First-principles data

formula, symmetry, theory, r2SCAN electronic dielectric constant
Ca2P2Se6, "P2_1/c, monoclinic", DFT (r2SCAN), 6.13